tetragonal WSi$_2$ (space group I4/mmm)
functional: DFT-r2SCAN
spin polarisation of the current, negative for the minority spin: 0.00 %
lowest plasma frequency of any direction: 2.62 eV
highest plasma frequency of any direction: 2.95 eV
resistivity times mean free path: 51.5 10⁻¹⁶ Ω m²
resistivity times mean free path, along the best axis: 45.4 10⁻¹⁶ Ω m²
resistivity times mean free path, along the worst axis: 55.3 10⁻¹⁶ Ω m²

Ba$_5$SnBr$_4$ (space group I4/m)
functional: DFT-r2SCAN
spin polarisation of the current, negative for the minority spin: 0.00 %
lowest plasma frequency of any direction: 2.69 eV
highest plasma frequency of any direction: 3.20 eV
resistivity times mean free path: 32.3 10⁻¹⁶ Ω m²
resistivity times mean free path, along the best axis: 26.6 10⁻¹⁶ Ω m²
resistivity times mean free path, along the worst axis: 36.2 10⁻¹⁶ Ω m²

AgZn$_3$ (space group Pm-3m)
functional: DFT-r2SCAN
spin polarisation of the current, negative for the minority spin: 0.00 %
lowest plasma frequency of any direction: 9.41 eV
highest plasma frequency of any direction: 9.41 eV
resistivity times mean free path: 8.4 10⁻¹⁶ Ω m²
resistivity times mean free path, along the best axis: 8.4 10⁻¹⁶ Ω m²
resistivity times mean free path, along the worst axis: 8.4 10⁻¹⁶ Ω m²

La2NiGe6 (space group Cmce)
functional: DFT-r2SCAN
spin polarisation of the current, negative for the minority spin: 0.00 %
lowest plasma frequency of any direction: 1.45 eV
highest plasma frequency of any direction: 2.59 eV
resistivity times mean free path: 43.0 10⁻¹⁶ Ω m²
resistivity times mean free path, along the best axis: 30.1 10⁻¹⁶ Ω m²
resistivity times mean free path, along the worst axis: 87.6 10⁻¹⁶ Ω m²

Ca2AlGeO6 (space group P21/c)
functional: r²SCAN+rVV10
spin polarisation of the current, negative for the minority spin: -98 %
root-mean-square Fermi velocity: 2.17 10⁵ m/s
lowest plasma frequency of any direction: 1.98 eV
resistivity times mean free path: 28.0 10⁻¹⁶ Ω m²
resistivity times mean free path, along the best axis: 26.4 10⁻¹⁶ Ω m²
resistivity times mean free path, along the worst axis: 29.3 10⁻¹⁶ Ω m²

ordered CuIn$_{1.5}$Al$_{0.5}$ (space group P-4m2)
functional: DFT-r2SCAN
spin polarisation of the current, negative for the minority spin: 0.00 %
lowest plasma frequency of any direction: 7.63 eV
highest plasma frequency of any direction: 7.99 eV
resistivity times mean free path: 10.1 10⁻¹⁶ Ω m²
resistivity times mean free path, along the best axis: 9.8 10⁻¹⁶ Ω m²
resistivity times mean free path, along the worst axis: 10.7 10⁻¹⁶ Ω m²

Sn$_2$GeAs$_2$ (space group R-3m)
functional: DFT-r2SCAN
spin polarisation of the current, negative for the minority spin: 0.00 %
lowest plasma frequency of any direction: 4.85 eV
highest plasma frequency of any direction: 5.86 eV
resistivity times mean free path: 18.7 10⁻¹⁶ Ω m²
resistivity times mean free path, along the best axis: 15.2 10⁻¹⁶ Ω m²
resistivity times mean free path, along the worst axis: 21.1 10⁻¹⁶ Ω m²

Sc$_2$OsC$_2$ (space group Pnma)
functional: r²SCAN+rVV10
spin polarisation of the current, negative for the minority spin: 0.00 %
root-mean-square Fermi velocity: 2.68 10⁵ m/s
lowest plasma frequency of any direction: 2.07 eV
resistivity times mean free path: 20.1 10⁻¹⁶ Ω m²
resistivity times mean free path, along the best axis: 13.3 10⁻¹⁶ Ω m²
resistivity times mean free path, along the worst axis: 32.0 10⁻¹⁶ Ω m²

ordered CuIn$_{1.5}$Ga$_{0.5}$ (space group P-4m2)
functional: DFT-r2SCAN
spin polarisation of the current, negative for the minority spin: 0.00 %
lowest plasma frequency of any direction: 7.84 eV
highest plasma frequency of any direction: 8.10 eV
resistivity times mean free path: 9.8 10⁻¹⁶ Ω m²
resistivity times mean free path, along the best axis: 9.6 10⁻¹⁶ Ω m²
resistivity times mean free path, along the worst axis: 10.3 10⁻¹⁶ Ω m²

Heusler LiAg$_2$Sn
functional: DFT-r2SCAN
spin polarisation of the current, negative for the minority spin: 0.00 %
lowest plasma frequency of any direction: 7.19 eV
highest plasma frequency of any direction: 7.19 eV
resistivity times mean free path: 12.1 10⁻¹⁶ Ω m²
resistivity times mean free path, along the best axis: 12.1 10⁻¹⁶ Ω m²
resistivity times mean free path, along the worst axis: 12.1 10⁻¹⁶ Ω m²

ScZrTe3 (space group Imm2)
functional: DFT-r2SCAN
spin polarisation of the current, negative for the minority spin: 0.00 %
lowest plasma frequency of any direction: 2.08 eV
highest plasma frequency of any direction: 3.69 eV
resistivity times mean free path: 25.5 10⁻¹⁶ Ω m²
resistivity times mean free path, along the best axis: 17.7 10⁻¹⁶ Ω m²
resistivity times mean free path, along the worst axis: 49.4 10⁻¹⁶ Ω m²

Ge$_3$AsO$_8$ (space group Immm)
functional: DFT-r2SCAN
spin polarisation of the current, negative for the minority spin: 0.00 %
lowest plasma frequency of any direction: 1.51 eV
highest plasma frequency of any direction: 3.64 eV
resistivity times mean free path: 30.8 10⁻¹⁶ Ω m²
resistivity times mean free path, along the best axis: 16.7 10⁻¹⁶ Ω m²
resistivity times mean free path, along the worst axis: 74.6 10⁻¹⁶ Ω m²

Au$_5$Zn$_4$Al (space group P4/mmm)
functional: DFT-r2SCAN
spin polarisation of the current, negative for the minority spin: 0.00 %
lowest plasma frequency of any direction: 8.00 eV
highest plasma frequency of any direction: 8.33 eV
resistivity times mean free path: 10.3 10⁻¹⁶ Ω m²
resistivity times mean free path, along the best axis: 10.0 10⁻¹⁶ Ω m²
resistivity times mean free path, along the worst axis: 10.9 10⁻¹⁶ Ω m²

Ta$_4$Be$_2$C$_5$ (space group P-3m1)
functional: DFT-r2SCAN
spin polarisation of the current, negative for the minority spin: 0.00 %
lowest plasma frequency of any direction: 2.78 eV
highest plasma frequency of any direction: 5.86 eV
resistivity times mean free path: 14.2 10⁻¹⁶ Ω m²
resistivity times mean free path, along the best axis: 10.8 10⁻¹⁶ Ω m²
resistivity times mean free path, along the worst axis: 39.5 10⁻¹⁶ Ω m²

Ta2OF4 (space group Im-3m)
functional: DFT-r2SCAN
spin polarisation of the current, negative for the minority spin: -79 %
lowest plasma frequency of any direction: 1.98 eV
highest plasma frequency of any direction: 1.98 eV
resistivity times mean free path: 33.3 10⁻¹⁶ Ω m²
resistivity times mean free path, along the best axis: 33.3 10⁻¹⁶ Ω m²
resistivity times mean free path, along the worst axis: 33.3 10⁻¹⁶ Ω m²

Sc$_4$CN$_3$ (space group Pm-3m)
functional: DFT-r2SCAN
spin polarisation of the current, negative for the minority spin: 0.00 %
lowest plasma frequency of any direction: 4.07 eV
highest plasma frequency of any direction: 4.07 eV
resistivity times mean free path: 17.3 10⁻¹⁶ Ω m²
resistivity times mean free path, along the best axis: 17.3 10⁻¹⁶ Ω m²
resistivity times mean free path, along the worst axis: 17.3 10⁻¹⁶ Ω m²

Ti$_6$Sb$_2$N (space group P-3m1)
functional: DFT-r2SCAN
spin polarisation of the current, negative for the minority spin: 0.00 %
lowest plasma frequency of any direction: 2.41 eV
highest plasma frequency of any direction: 2.53 eV
resistivity times mean free path: 16.8 10⁻¹⁶ Ω m²
resistivity times mean free path, along the best axis: 16.8 10⁻¹⁶ Ω m²
resistivity times mean free path, along the worst axis: 16.8 10⁻¹⁶ Ω m²

BaNi2Ge (space group P63/mmc)
functional: DFT-r2SCAN
spin polarisation of the current, negative for the minority spin: 0.00 %
lowest plasma frequency of any direction: 1.14 eV
highest plasma frequency of any direction: 5.94 eV
resistivity times mean free path: 11.7 10⁻¹⁶ Ω m²
resistivity times mean free path, along the best axis: 8.0 10⁻¹⁶ Ω m²
resistivity times mean free path, along the worst axis: 149.8 10⁻¹⁶ Ω m²

tetragonal MoB
functional: DFT-r2SCAN
spin polarisation of the current, negative for the minority spin: 0.00 %
lowest plasma frequency of any direction: 4.78 eV
highest plasma frequency of any direction: 5.92 eV
resistivity times mean free path: 10.5 10⁻¹⁶ Ω m²
resistivity times mean free path, along the best axis: 9.2 10⁻¹⁶ Ω m²
resistivity times mean free path, along the worst axis: 14.4 10⁻¹⁶ Ω m²

HgTiS2 (space group P63/mmc)
functional: DFT-r2SCAN
spin polarisation of the current, negative for the minority spin: 0.00 %
lowest plasma frequency of any direction: 1.23 eV
highest plasma frequency of any direction: 2.11 eV
resistivity times mean free path: 48.2 10⁻¹⁶ Ω m²
resistivity times mean free path, along the best axis: 38.5 10⁻¹⁶ Ω m²
resistivity times mean free path, along the worst axis: 97.2 10⁻¹⁶ Ω m²

Y2TiN3 (space group P63/mmc)
functional: DFT-r2SCAN
spin polarisation of the current, negative for the minority spin: 0.00 %
lowest plasma frequency of any direction: 1.03 eV
highest plasma frequency of any direction: 4.27 eV
resistivity times mean free path: 19.7 10⁻¹⁶ Ω m²
resistivity times mean free path, along the best axis: 13.6 10⁻¹⁶ Ω m²
resistivity times mean free path, along the worst axis: 212.4 10⁻¹⁶ Ω m²

Rh2S (space group Fm-3m)
functional: DFT-r2SCAN
spin polarisation of the current, negative for the minority spin: 0.00 %
lowest plasma frequency of any direction: 3.25 eV
highest plasma frequency of any direction: 3.25 eV
resistivity times mean free path: 13.8 10⁻¹⁶ Ω m²
resistivity times mean free path, along the best axis: 13.8 10⁻¹⁶ Ω m²
resistivity times mean free path, along the worst axis: 13.8 10⁻¹⁶ Ω m²

Li$_2$Ca$_3$N$_6$ (space group P6$_3$/mcm)
functional: DFT-r2SCAN
spin polarisation of the current, negative for the minority spin: 18 %
lowest plasma frequency of any direction: 1.50 eV
highest plasma frequency of any direction: 4.11 eV
resistivity times mean free path: 29.5 10⁻¹⁶ Ω m²
resistivity times mean free path, along the best axis: 12.9 10⁻¹⁶ Ω m²
resistivity times mean free path, along the worst axis: 81.9 10⁻¹⁶ Ω m²

Ag3CdIn4 (space group I4/mmm)
functional: r²SCAN+rVV10
spin polarisation of the current, negative for the minority spin: 0.00 %
root-mean-square Fermi velocity: 14.18 10⁵ m/s
lowest plasma frequency of any direction: 8.55 eV
resistivity times mean free path: 8.9 10⁻¹⁶ Ω m²
resistivity times mean free path, along the best axis: 8.5 10⁻¹⁶ Ω m²
resistivity times mean free path, along the worst axis: 9.7 10⁻¹⁶ Ω m²